Relaxed structures from a DFT study of Pt on Ge's site at the 90° Shockley partial in Ge (Fd-3m)

They can include metastable forms and reference structures, such as a clean host or a free molecule. Learned potentials proposed many of the starting structures, and made any amorphous part.

The defect in the dipole's cell (Ge575Pt), relaxed in r2SCAN:
576
Lattice="19.6782 -19.7375 0.0104 21.9969 19.7375 -0.0297 0 0 16.0607" pbc="T T T"
Ge 20.502 -16.854 0.01
Ge 22.784 -16.015 0.011
Ge 15.73 -13.569 0.008
Ge 22.694 -13.556 0.009
Ge 18.049 -12.739 0.011
Ge 24.974 -12.688 0.006
Ge 11.004 -10.306 0.013
Ge 18.019 -10.272 0.009
Ge 24.949 -10.242 0.005
Ge 20.341 -9.451 0.008
Ge 20.372 -6.99 0.011
Ge 27.271 -6.979 0.002
Ge 15.731 -6.161 0.003
Ge 22.695 -6.164 0.009
Ge 29.571 -6.167 0.001
Ge 8.612 -6.146 0.007
Ge 15.834 -3.691 0.005
Ge 22.799 -3.708 0.014
Ge 29.621 -3.696 0.042
Ge 3.828 -2.878 0.017
Ge 18.208 -2.881 0.006
Ge 25.12 -2.871 0.01
Ge 18.524 -0.429 0.013
Ge 25.439 -0.426 0.012
Ge 1.125 0.415 0.022
Ge 20.86 0.414 -0.003
Ge 35.513 2.816 -0.009
Ge 7.671 2.919 -0.006
Ge 21.154 2.866 0.006
Ge 14.357 3.02 0.017
Ge 30.589 3.553 0.028
Ge 23.503 3.694 0.007
Ge 37.817 3.702 -0.013
Ge 16.661 3.763 0.005
Ge 30.64 6.064 0.011
Ge 16.721 6.199 0.006
Ge 23.611 6.156 0.003
Ge 32.989 6.922 -0.015
Ge 19.027 7.004 0
Ge 25.955 6.961 0.005
Ge 25.985 9.434 -0.002
Ge 19.048 9.452 -0.001
Ge 14.459 10.254 0.018
Ge 21.351 10.279 -0.008
Ge 28.317 10.255 0.007
Ge 14.432 12.685 0.046
Ge 21.315 12.737 -0.014
Ge 28.29 12.735 -0.007
Ge 23.62 13.56 -0.015
Ge 23.523 16.022 -0.019
Ge 18.89 16.833 -0.027
Ge 31.939 -2.996 0.147
Ge 3.491 -0.413 0.077
Ge 7.948 0.45 0.07
Ge 13.924 0.642 0.276
Ge 32.447 -0.65 0.66
Ge 11.604 0.65 1.306
Ge 34.771 -0.621 1.703
Ge 11.041 3.003 1.842
Ge 12.197 -6.084 1.942
Ge 12.234 -3.578 1.876
Ge 8.715 7.072 1.937
Ge 17.041 -16.855 2.012
Ge 19.335 -16.016 2.018
Ge 19.232 -13.558 2.015
Ge 26.123 -13.522 1.998
Ge 14.5 -12.799 2.014
Ge 21.535 -12.731 2.014
Ge 14.5 -10.301 2.008
Ge 21.502 -10.274 2.012
Ge 28.376 -10.242 1.983
Ge 16.839 -9.465 2.019
Ge 30.687 -9.482 1.993
Ge 9.837 -9.442 2.022
Ge 23.805 -9.437 2.015
Ge 30.683 -7.056 2
Ge 16.874 -6.985 2.023
Ge 23.833 -6.986 2.015
Ge 9.843 -6.93 2.01
Ge 19.219 -6.172 2.021
Ge 26.141 -6.164 2.011
Ge 5.033 -3.689 2.03
Ge 19.325 -3.705 2.027
Ge 26.232 -3.712 2.011
Ge 35.225 -3.008 1.997
Ge 21.671 -2.877 2.02
Ge 7.355 -2.827 2.041
Ge 14.679 -2.817 1.99
Ge 21.931 -0.42 2.023
Ge 28.738 -0.425 1.967
Ge 17.493 0.42 2.043
Ge 24.28 0.412 1.995
Ge 39.352 0.416 1.96
Ge 4.262 2.888 2.012
Ge 17.719 2.877 2.018
Ge 24.644 2.857 2.014
Ge 34.162 3.523 1.991
Ge 27.044 3.625 1.999
Ge 20.041 3.702 2.016
Ge 6.507 3.772 1.979
Ge 13.271 3.899 1.999
Ge 34.155 6.046 1.987
Ge 27.127 6.111 2.001
Ge 20.146 6.159 2.009
Ge 13.298 6.305 2.009
Ge 29.487 6.911 2.033
Ge 15.61 7.032 2.014
Ge 22.466 6.99 2.008
Ge 29.506 9.419 2.012
Ge 15.613 9.459 2.021
Ge 22.5 9.452 2.003
Ge 17.905 10.278 2.006
Ge 24.822 10.274 2.001
Ge 17.865 12.722 1.998
Ge 24.796 12.742 1.997
Ge 20.152 13.553 1.994
Ge 27.116 13.578 1.999
Ge 20.051 16.005 1.981
Ge 22.329 16.844 1.984
Ge 22.006 19.307 1.986
Ge 32.977 -6.284 2.094
Ge 28.538 -2.891 2.057
Ge 15.177 -0.385 2.086
Ge 4.667 0.435 2.084
Ge 31.699 2.749 2.1
Ge 32.969 -3.863 2.152
Ge 7.082 -0.355 2.195
Ge 31.053 0.347 2.384
Ge 11.743 -0.356 3.611
Ge 35.769 0.354 3.798
Ge 11.131 -2.765 3.911
Ge 38.179 -0.438 3.918
Ge 9.885 3.857 3.862
Ge 9.871 6.281 3.921
Ge 20.509 -16.851 4.025
Ge 22.788 -16.01 4.029
Ge 15.726 -13.584 4.016
Ge 22.688 -13.559 4.022
Ge 18.046 -12.751 4.02
Ge 24.975 -12.727 4.017
Ge 11.005 -10.307 4.025
Ge 18.021 -10.284 4.02
Ge 24.937 -10.284 4.017
Ge 20.342 -9.46 4.02
Ge 27.23 -9.465 4
Ge 13.334 -9.431 4.007
Ge 20.376 -6.999 4.022
Ge 27.232 -7.038 4.012
Ge 13.35 -6.925 3.985
Ge 29.542 -6.307 4.008
Ge 22.696 -6.166 4.021
Ge 8.682 -6.057 4.029
Ge 15.713 -6.132 4.028
Ge 29.571 -3.904 4.023
Ge 36.339 -3.769 4.028
Ge 22.8 -3.71 4.022
Ge 15.788 -3.65 4.038
Ge 8.67 -3.534 4.022
Ge 3.799 -2.888 4.026
Ge 18.181 -2.866 4.037
Ge 25.121 -2.885 4.018
Ge 3.469 -0.424 4.029
Ge 25.335 -0.427 4.015
Ge 1.14 0.423 3.998
Ge 27.647 0.381 3.969
Ge 35.486 2.823 3.968
Ge 14.294 2.91 3.984
Ge 21.159 2.87 4.025
Ge 7.619 3.018 4.013
Ge 16.608 3.707 4.021
Ge 23.506 3.702 4.018
Ge 37.807 3.685 3.981
Ge 16.7 6.16 4.02
Ge 23.618 6.167 4.015
Ge 32.996 6.92 4.006
Ge 19.01 6.979 4.016
Ge 25.964 6.973 4.005
Ge 12.157 7.077 4.01
Ge 19.038 9.431 4.009
Ge 12.152 9.499 4.015
Ge 26.002 9.454 4.004
Ge 14.469 10.241 4.036
Ge 21.341 10.266 4.011
Ge 28.34 10.292 4.009
Ge 21.306 12.724 4.003
Ge 28.337 12.79 4.002
Ge 16.721 13.525 4.015
Ge 23.609 13.547 4.002
Ge 23.504 16.007 3.993
Ge 18.906 16.847 3.989
Ge 18.485 -0.412 4.101
Ge 14.038 0.446 4.069
Ge 20.848 0.417 4.059
Ge 28.155 2.808 4.051
Ge 30.603 3.567 4.138
Ge 30.642 6.073 4.075
Ge 14.454 12.661 4.066
Ge 31.801 -3.009 4.162
Ge 8.047 0.629 4.299
Ge 31.23 -0.656 4.681
Ge 10.358 0.641 5.342
Ge 28.922 -0.65 5.75
Ge 34.906 -0.45 5.916
Ge 39.352 0.41 5.928
Ge 10.919 2.984 5.871
Ge 17.016 -16.864 6.024
Ge 19.319 -16.028 6.031
Ge 19.223 -13.568 6.032
Ge 26.12 -13.51 6.039
Ge 14.553 -12.742 6.023
Ge 21.527 -12.742 6.032
Ge 14.527 -10.263 6.012
Ge 21.492 -10.285 6.031
Ge 28.384 -10.257 6.001
Ge 23.795 -9.457 6.024
Ge 30.684 -9.461 6.034
Ge 9.837 -9.445 6.034
Ge 16.86 -9.447 6.025
Ge 16.892 -6.977 6.024
Ge 23.817 -7.009 6.028
Ge 30.683 -7.042 6.038
Ge 9.844 -6.939 6.032
Ge 19.234 -6.167 6.028
Ge 26.122 -6.204 6.021
Ge 12.192 -6.091 6.01
Ge 26.184 -3.768 6.026
Ge 5.014 -3.711 6.024
Ge 19.344 -3.706 6.031
Ge 12.222 -3.588 5.987
Ge 28.488 -3.025 6.004
Ge 21.691 -2.875 6.033
Ge 35.175 -2.92 6.01
Ge 7.316 -2.823 6.018
Ge 21.979 -0.422 6.049
Ge 24.309 0.421 6.04
Ge 4.266 2.899 6.026
Ge 17.705 2.871 6.036
Ge 24.632 2.873 6.033
Ge 13.229 3.748 5.999
Ge 20.038 3.695 6.032
Ge 27.003 3.688 6.033
Ge 34.314 3.664 6.014
Ge 6.516 3.793 6.042
Ge 34.231 6.14 6.008
Ge 13.264 6.195 6.006
Ge 20.144 6.156 6.027
Ge 27.11 6.155 6.026
Ge 8.73 7.048 5.957
Ge 15.575 6.984 6.027
Ge 22.468 6.981 6.025
Ge 29.464 6.964 6.046
Ge 15.597 9.421 6.039
Ge 22.499 9.443 6.019
Ge 29.497 9.451 6.025
Ge 17.897 10.245 6.016
Ge 24.823 10.254 6.018
Ge 17.871 12.688 6.007
Ge 24.791 12.725 6.01
Ge 20.15 13.553 6.008
Ge 27.107 13.559 6.008
Ge 20.063 16.012 6
Ge 22.343 16.849 6.002
Ge 22.039 19.317 5.973
Ge 32.983 -6.271 6.075
Ge 32.96 -3.85 6.117
Ge 14.634 -2.815 6.072
Ge 6.799 -0.384 6.126
Ge 4.494 0.431 6.063
Ge 17.323 0.427 6.114
Ge 31.992 2.797 6.12
Ge 14.895 -0.346 6.212
Ge 32.627 0.382 6.373
Ge 10.226 -0.388 7.621
Ge 27.946 0.342 7.838
Ge 10.85 -2.802 7.917
Ge 36.044 0.381 7.898
Ge 9.886 3.843 7.913
Ge 20.5 -16.855 8.042
Ge 22.782 -16.018 8.042
Ge 15.736 -13.563 8.038
Ge 22.693 -13.559 8.039
Ge 18.054 -12.735 8.041
Ge 24.972 -12.692 8.038
Ge 11.01 -10.296 8.043
Ge 18.023 -10.268 8.039
Ge 24.947 -10.25 8.035
Ge 13.346 -9.453 8.022
Ge 20.345 -9.448 8.039
Ge 27.248 -9.431 8.009
Ge 13.38 -6.965 8.001
Ge 20.378 -6.985 8.041
Ge 27.27 -6.992 8.027
Ge 15.735 -6.158 8.035
Ge 22.702 -6.161 8.038
Ge 29.579 -6.195 8.041
Ge 8.612 -6.145 8.038
Ge 29.619 -3.753 8.044
Ge 36.331 -3.799 7.991
Ge 8.527 -3.668 8.027
Ge 15.838 -3.688 8.038
Ge 22.812 -3.699 8.044
Ge 3.829 -2.878 8.049
Ge 18.214 -2.878 8.041
Ge 25.146 -2.877 8.035
Ge 25.528 -0.432 7.972
Ge 38.345 -0.436 7.97
Ge 28.213 2.806 7.989
Ge 35.527 2.82 8.021
Ge 7.67 2.919 8.025
Ge 21.158 2.867 8.045
Ge 14.354 3.022 8.049
Ge 23.507 3.694 8.046
Ge 37.828 3.707 8.018
Ge 16.659 3.764 8.038
Ge 30.652 6.091 8.033
Ge 16.72 6.199 8.038
Ge 23.613 6.156 8.04
Ge 9.863 6.266 7.967
Ge 33.001 6.936 8.013
Ge 12.16 7.043 8.011
Ge 19.026 7.006 8.033
Ge 25.958 6.955 8.046
Ge 25.987 9.431 8.036
Ge 12.156 9.465 8.018
Ge 19.047 9.453 8.03
Ge 14.462 10.245 8.044
Ge 21.351 10.28 8.025
Ge 28.316 10.257 8.038
Ge 21.315 12.737 8.018
Ge 28.289 12.737 8.023
Ge 16.723 13.504 8.004
Ge 23.62 13.56 8.017
Ge 23.524 16.022 8.014
Ge 18.9 16.834 8.002
Ge 3.49 -0.414 8.11
Ge 18.538 -0.427 8.057
Ge 1.122 0.414 8.057
Ge 7.946 0.45 8.101
Ge 20.882 0.413 8.051
Ge 30.624 3.591 8.052
Ge 14.439 12.673 8.069
Ge 31.93 -2.997 8.154
Ge 13.92 0.644 8.309
Ge 32.507 -0.653 8.63
Ge 11.601 0.65 9.337
Ge 34.794 -0.639 9.717
Ge 12.233 -3.577 9.906
Ge 11.04 3.004 9.873
Ge 17.041 -16.855 10.047
Ge 19.233 -13.556 10.047
Ge 26.122 -13.523 10.03
Ge 14.508 -12.792 10.044
Ge 21.536 -12.729 10.045
Ge 14.505 -10.295 10.039
Ge 21.505 -10.271 10.043
Ge 28.375 -10.242 10.015
Ge 16.844 -9.46 10.05
Ge 30.685 -9.481 10.036
Ge 23.808 -9.433 10.044
Ge 30.679 -7.059 10.043
Ge 23.84 -6.981 10.045
Ge 9.844 -6.928 10.041
Ge 26.15 -6.158 10.035
Ge 12.198 -6.083 9.973
Ge 26.256 -3.703 10.046
Ge 35.233 -3.024 10.016
Ge 14.678 -2.815 10.02
Ge 28.845 -0.435 9.954
Ge 24.413 0.397 10.021
Ge 39.356 0.417 10.01
Ge 4.261 2.888 10.043
Ge 17.719 2.88 10.05
Ge 24.673 2.852 10.044
Ge 34.179 3.537 10.018
Ge 27.073 3.602 10.046
Ge 20.041 3.704 10.049
Ge 6.506 3.771 10.01
Ge 13.269 3.9 10.03
Ge 27.142 6.101 10.046
Ge 34.165 6.057 10.016
Ge 20.146 6.161 10.041
Ge 13.297 6.306 10.042
Ge 15.608 7.034 10.045
Ge 22.467 6.99 10.042
Ge 8.714 7.072 9.97
Ge 29.508 9.423 10.042
Ge 22.5 9.453 10.036
Ge 17.904 10.279 10.036
Ge 24.823 10.273 10.036
Ge 17.865 12.722 10.029
Ge 24.796 12.742 10.03
Ge 20.152 13.555 10.026
Ge 27.116 13.578 10.031
Ge 20.05 16.006 10.014
Ge 22.329 16.845 10.018
Ge 22.008 19.308 10.028
Ge 19.336 -16.014 10.051
Ge 9.84 -9.439 10.053
Ge 16.88 -6.98 10.054
Ge 32.98 -6.301 10.11
Ge 19.227 -6.167 10.052
Ge 32.979 -3.887 10.146
Ge 5.033 -3.689 10.063
Ge 19.338 -3.7 10.06
Ge 21.693 -2.873 10.054
Ge 28.573 -2.898 10.057
Ge 7.354 -2.827 10.073
Ge 15.176 -0.383 10.117
Ge 22.013 -0.422 10.055
Ge 4.666 0.435 10.116
Ge 17.491 0.423 10.076
Ge 31.724 2.776 10.116
Ge 29.497 6.917 10.064
Ge 15.612 9.46 10.053
Ge 7.081 -0.355 10.226
Ge 31.154 0.366 10.337
Ge 11.74 -0.356 11.64
Ge 35.726 0.342 11.84
Ge 11.13 -2.765 11.941
Ge 9.884 3.856 11.894
Ge 15.724 -13.587 12.048
Ge 24.976 -12.723 12.048
Ge 24.939 -10.277 12.048
Ge 27.23 -9.456 12.031
Ge 13.337 -9.428 12.038
Ge 27.234 -7.024 12.044
Ge 13.352 -6.923 12.016
Ge 29.532 -6.275 12.049
Ge 38.153 -0.44 11.958
Ge 27.842 0.305 12.048
Ge 1.143 0.424 12.036
Ge 35.476 2.817 12.004
Ge 14.292 2.909 12.013
Ge 7.619 3.018 12.044
Ge 23.519 3.691 12.046
Ge 37.8 3.68 12.014
Ge 23.623 6.159 12.043
Ge 9.871 6.28 11.953
Ge 33.005 6.927 12.036
Ge 19.009 6.982 12.046
Ge 25.971 6.964 12.04
Ge 12.157 7.076 12.045
Ge 19.036 9.434 12.04
Ge 26.006 9.449 12.036
Ge 21.34 10.268 12.043
Ge 28.342 10.289 12.042
Ge 21.305 12.725 12.035
Ge 28.338 12.788 12.034
Ge 16.718 13.521 12.046
Ge 23.608 13.55 12.034
Ge 23.502 16.009 12.025
Ge 18.899 16.848 12.02
Ge 20.51 -16.85 12.058
Ge 22.789 -16.008 12.06
Ge 22.69 -13.556 12.053
Ge 18.045 -12.751 12.052
Ge 11.01 -10.302 12.055
Ge 18.023 -10.283 12.052
Ge 20.346 -9.458 12.051
Ge 20.383 -6.996 12.053
Ge 22.705 -6.161 12.053
Ge 8.682 -6.058 12.06
Ge 15.715 -6.13 12.058
Ge 29.588 -3.854 12.056
Ge 36.334 -3.775 12.058
Ge 22.818 -3.706 12.057
Ge 15.79 -3.648 12.067
Ge 8.669 -3.535 12.053
Ge 31.849 -3.024 12.147
Ge 3.798 -2.888 12.059
Ge 18.186 -2.864 12.064
Ge 25.147 -2.883 12.058
Ge 3.471 -0.423 12.064
Ge 18.503 -0.412 12.121
Ge 25.462 -0.44 12.083
Ge 14.034 0.447 12.096
Ge 20.877 0.413 12.074
Ge 28.223 2.793 12.116
Ge 21.168 2.868 12.051
Ge 16.606 3.71 12.051
Ge 30.655 6.084 12.103
Ge 16.698 6.163 12.051
Ge 12.151 9.496 12.05
Ge 14.467 10.244 12.068
Ge 14.449 12.665 12.097
Ge 30.637 3.583 12.168
Ge 8.048 0.629 12.33
Ge 31.152 -0.714 12.565
Ge 10.358 0.641 13.373
Pt 29.108 -0.504 13.925
Ge 34.812 -0.473 13.948
Ge 10.92 2.983 13.901
Ge 14.523 -10.269 14.043
Ge 28.383 -10.253 14.031
Ge 12.192 -6.092 14.04
Ge 12.221 -3.588 14.016
Ge 28.564 -2.868 14.047
Ge 35.167 -2.929 14.042
Ge 7.317 -2.823 14.048
Ge 39.337 0.408 13.96
Ge 34.293 3.648 14.05
Ge 13.231 3.745 14.03
Ge 34.221 6.128 14.041
Ge 13.266 6.191 14.036
Ge 8.73 7.05 13.987
Ge 22.5 9.442 14.046
Ge 17.895 10.246 14.048
Ge 24.823 10.257 14.045
Ge 17.868 12.689 14.04
Ge 24.791 12.727 14.037
Ge 20.147 13.554 14.039
Ge 27.108 13.558 14.039
Ge 20.055 16.013 14.031
Ge 22.337 16.85 14.033
Ge 22.029 19.317 14.006
Ge 17.013 -16.863 14.056
Ge 19.318 -16.026 14.063
Ge 19.225 -13.563 14.063
Ge 26.121 -13.507 14.069
Ge 14.545 -12.75 14.055
Ge 21.531 -12.734 14.062
Ge 21.501 -10.272 14.062
Ge 30.68 -9.454 14.065
Ge 9.837 -9.448 14.065
Ge 16.857 -9.45 14.056
Ge 23.808 -9.435 14.055
Ge 16.89 -6.979 14.054
Ge 23.838 -6.978 14.062
Ge 30.675 -7.029 14.067
Ge 9.843 -6.941 14.063
Ge 32.976 -6.266 14.108
Ge 19.233 -6.168 14.057
Ge 26.154 -6.155 14.057
Ge 32.949 -3.847 14.148
Ge 5.015 -3.712 14.055
Ge 19.344 -3.707 14.058
Ge 26.254 -3.692 14.076
Ge 21.692 -2.875 14.06
Ge 14.634 -2.815 14.1
Ge 21.992 -0.423 14.068
Ge 4.498 0.433 14.095
Ge 17.322 0.427 14.13
Ge 24.332 0.408 14.068
Ge 4.268 2.901 14.057
Ge 17.706 2.871 14.061
Ge 24.641 2.861 14.061
Ge 20.038 3.694 14.055
Ge 27.018 3.659 14.075
Ge 6.518 3.795 14.073
Ge 27.119 6.137 14.058
Ge 20.144 6.156 14.053
Ge 15.574 6.988 14.059
Ge 22.469 6.979 14.051
Ge 29.469 6.953 14.08
Ge 15.594 9.428 14.072
Ge 29.498 9.444 14.058
Ge 6.801 -0.384 14.157
Ge 14.895 -0.347 14.235
Ge 31.967 2.773 14.159
Ge 32.467 0.324 14.404
Ge 10.227 -0.389 15.652
Ge 10.851 -2.802 15.947
Ge 27.832 0.23 15.864
Ge 35.99 0.375 15.912
Ge 9.888 3.843 15.942
Ge 27.251 -9.425 16.039
Ge 13.376 -6.969 16.031
Ge 36.319 -3.796 16.03
Ge 38.308 -0.44 15.991
Ge 28.179 2.731 16.035
Ge 9.864 6.266 15.996
Ge 12.162 7.04 16.038
Ge 12.157 9.463 16.043
Ge 16.718 13.507 16.037
Ge 13.341 -9.46 16.053
Ge 8.528 -3.668 16.057
